First-principles data

Crystal & Space group & Method & Bulk modulus [GPa] \\
\hline
monoclinic Sr$_8$In$_2$Ga & C2/m, no. 12 & DFT (r2SCAN) & 20 \\
triclinic C$_{10}$H$_{10}$F$_2$O$_4$S$_2$ & P-1, no. 2 & r²SCAN+rVV10 & 14 \\
Ni12Ga3Si & P4/mmm & DFT (r2SCAN) & 211 \\
tetragonal Rh$_2$CuGa & P4/mmm, no. 123 & DFT (r2SCAN) & 215 \\
monoclinic La$_6$BiTe$_5$ & C2/m, no. 12 & r²SCAN+rVV10 & 59 \\
monoclinic C$_5$H$_{10}$ErNO$_8$ & P2$_1$, no. 4 & r²SCAN+rVV10 & 43 \\
orthorhombic MgSn$_2$O$_3$ & Pnma, no. 62 & DFT (r2SCAN) & 53 \\
orthorhombic Rb$_3$CoO$_2$ & Pnma, no. 62 & DFT (r2SCAN) & 26 \\
monoclinic Ba$_3$Cu$_4$As$_4$ & C2/m, no. 12 & DFT (r2SCAN) & 44 \\
tetragonal ordered Hg$_{0.75}$Zn$_{0.25}$Te & I-42m, no. 121 & r²SCAN+rVV10 & 45 \\
Sr2CoNbO6 & Fm-3m & r²SCAN+U & 188 \\
cubic ScIr$_3$B & Pm-3m, no. 221 & DFT (r2SCAN) & 257 \\
hexagonal La$_2$NiPdGe$_2$ & P-6m2, no. 187 & DFT (r2SCAN) & 91 \\
orthorhombic RuIr$_5$Ga$_6$ & Immm, no. 71 & DFT (r2SCAN) & 245 \\
Sc8CuAg2 & C2/m & DFT (r2SCAN) & 71 \\
monoclinic Ca$_2$BiPdO$_6$ & P2$_1$/c, no. 14 & DFT (r2SCAN) & 145 \\
monoclinic Al$_2$V$_2$O$_7$ & C2/c, no. 15 & r²SCAN+U & 137 \\
orthorhombic Y$_2$CoNiAl$_4$ & Amm2, no. 38 & DFT (r2SCAN) & 97 \\
monoclinic AgAu$_4$Sn & C2/m, no. 12 & DFT (r2SCAN) & 111 \\
monoclinic C$_2$H$_2$KN$_5$O$_2$ & P2$_1$/c, no. 14 & r²SCAN+rVV10 & 20 \\
triclinic Na$_2$Se$_2$O$_7$ & P-1, no. 2 & DFT (r2SCAN) & 30 \\
orthorhombic ScCoIr$_2$B$_2$ & Cmmm, no. 65 & DFT (r2SCAN) & 263 \\
rhombohedral Ag$_6$MgF$_8$ & R-3, no. 148 & DFT (r2SCAN) & 78 \\
tetragonal YZr$_4$Zn$_5$ & P4/mmm, no. 123 & DFT (r2SCAN) & 102 \\